Within DFT (r2SCAN), Nb2Mn3Fe (space group C2) is found to have a mean Bader charge on niobium atoms of 0.72 e, a mean Bader charge on manganese atoms of -0.27 e and a mean Bader charge on iron atoms of -0.63 e. Within r2SCAN+U, Ac3Cu2MnO9 (space group P-3m1) is found to have a mean Bader charge on copper atoms of 1.31 e, a mean Bader charge on manganese atoms of 1.96 e, a mean Bader charge on actinium atoms of 2.29 e and a mean Bader charge on oxygen atoms of -1.27 e. HfTaGa (space group Fmmm) was studied in DFT (r2SCAN), where its mean Bader charge on hafnium atoms equals 1.12 e, its mean Bader charge on tantalum atoms equals 0.21 e and its mean Bader charge on gallium atoms equals -1.33 e. FeIr3Al4 (space group P4/mmm) was studied in DFT (r2SCAN), where its mean Bader charge on iron atoms equals -1.84 e, its mean Bader charge on iridium atoms equals -2.31 e and its mean Bader charge on aluminum atoms equals 2.19 e. Within DFT (r2SCAN), YSeS (space group P21/c) is found to have a mean Bader charge on yttrium atoms of 2.01 e, a mean Bader charge on selenium atoms of -0.64 e and a mean Bader charge on sulfur atoms of -1.37 e. Within r2SCAN+rVV10, SnCrSe3 (space group P21/m) is found to have a mean Bader charge on chromium atoms of 1.23 e, a mean Bader charge on tin atoms of 1.11 e and a mean Bader charge on selenium atoms of -0.78 e. ordered KI0.25Cl0.75 (space group Cmmm) was studied in r2SCAN+rVV10, where its mean Bader charge on potassium atoms equals 0.84 e, its mean Bader charge on iodine atoms equals -0.79 e and its mean Bader charge on chlorine atoms equals -0.86 e. VS2F5 (space group P1) was studied in r2SCAN+U+rVV10, where its mean Bader charge on vanadium atoms equals 2.41 e, its mean Bader charge on sulfur atoms equals 0.35 e and its mean Bader charge on fluorine atoms equals -0.62 e. Within r2SCAN+rVV10, In2LaLiBr6 (space group P21/c) is found to have a mean Bader charge on lithium atoms of 0.92 e, a mean Bader charge on lanthanum atoms of 2.00 e, a mean Bader charge on indium atoms of 0.75 e and a mean Bader charge on bromine atoms of -0.74 e. Within DFT (r2SCAN), Ga2Cr5V (space group P-4m2) is found to have a mean Bader charge on vanadium atoms of 0.70 e, a mean Bader charge on chromium atoms of 0.14 e and a mean Bader charge on gallium atoms of -0.69 e. Within r2SCAN+U, CsU(PO4)2 (space group C2/m) is found to have a mean Bader charge on cesium atoms of 0.93 e, a mean Bader charge on uranium atoms of 3.04 e, a mean Bader charge on phosphorus atoms of 3.87 e and a mean Bader charge on oxygen atoms of -1.46 e. Within DFT (r2SCAN), germanium nitride (space group I-43d) is found to have a mean Bader charge on germanium atoms of 2.18 e and a mean Bader charge on nitrogen atoms of -1.64 e. NiTaP2 (space group Pnma) was studied in DFT (r2SCAN), where its mean Bader charge on tantalum atoms equals 1.51 e, its mean Bader charge on nickel atoms equals 0.11 e and its mean Bader charge on phosphorus atoms equals -0.81 e. Within r2SCAN+rVV10, BiAu2Ba2Sb (space group P-6m2) is found to have a mean Bader charge on barium atoms of 1.35 e, a mean Bader charge on gold atoms of -0.81 e, a mean Bader charge on bismuth atoms of -0.50 e and a mean Bader charge on antimony atoms of -0.58 e. Within DFT (r2SCAN), Na2CS3 (space group C2/c) is found to have a mean Bader charge on sodium atoms of 0.87 e, a mean Bader charge on carbon atoms of -0.57 e and a mean Bader charge on sulfur atoms of -0.39 e. Within DFT (r2SCAN), AlWV2 (space group Ama2) is found to have a mean Bader charge on vanadium atoms of 0.50 e, a mean Bader charge on tungsten atoms of -1.75 e and a mean Bader charge on aluminum atoms of 0.76 e. Within DFT (r2SCAN), CuHf3Si3 (space group C2/m) is found to have a mean Bader charge on hafnium atoms of 1.40 e, a mean Bader charge on copper atoms of -0.71 e and a mean Bader charge on silicon atoms of -1.16 e. Within DFT (r2SCAN), Sn2PtIr (space group P-3m1) is found to have a mean Bader charge on iridium atoms of -0.94 e, a mean Bader charge on platinum atoms of -0.92 e and a mean Bader charge on tin atoms of 0.93 e. Within r2SCAN+U, V2Mn2SrO8 (space group I41cd) is found to have a mean Bader charge on strontium atoms of 1.70 e, a mean Bader charge on manganese atoms of 1.61 e, a mean Bader charge on vanadium atoms of 2.26 e and a mean Bader charge on oxygen atoms of -1.18 e. C11H16NO5P (space group P21) was studied in r2SCAN+rVV10, where its mean Bader charge on carbon atoms equals 0.11 e, its mean Bader charge on hydrogen atoms equals 0.21 e, its mean Bader charge on phosphorus atoms equals 3.63 e, its mean Bader charge on oxygen atoms equals -1.40 e and its mean Bader charge on nitrogen atoms equals -1.16 e. Within DFT (r2SCAN), LiZrNiGa (space group F-43m) is found to have a mean Bader charge on lithium atoms of 0.82 e, a mean Bader charge on zirconium atoms of 1.33 e, a mean Bader charge on nickel atoms of -1.35 e and a mean Bader charge on gallium atoms of -0.79 e. Within DFT (r2SCAN), Sr2N2Br (space group C2/c) is found to have a mean Bader charge on strontium atoms of 1.45 e, a mean Bader charge on nitrogen atoms of -1.03 e and a mean Bader charge on bromine atoms of -0.86 e. Within DFT (r2SCAN), FrP3O8 (space group P-3) is found to have a mean Bader charge on francium atoms of 0.93 e, a mean Bader charge on phosphorus atoms of 3.89 e and a mean Bader charge on oxygen atoms of -1.58 e. Within DFT (r2SCAN), ScYCSe (space group P-6m2) is found to have a mean Bader charge on yttrium atoms of 1.84 e, a mean Bader charge on scandium atoms of 1.77 e, a mean Bader charge on carbon atoms of -2.23 e and a mean Bader charge on selenium atoms of -1.37 e.